Computed values

Si(100)-(2×1) surface with all dimers doubly occupied by Br (one per dimer atom), one impact of a neutral 75 eV Ar atom, incident along the normal, aimed at a point 0.1 Å from the highest Si atom, on a line that passes 0.77 Å from Br 2.1 Å above the top and 0.10 Å from Si at the top, slab at 0 K | r2SCAN molecular dynamics (remark: the total energy wasn't well conserved; one trajectory, not a mean) | max. recoil energy (target Si atoms): 3.75 eV | max. recoil energy (target Br atoms): 32.91 eV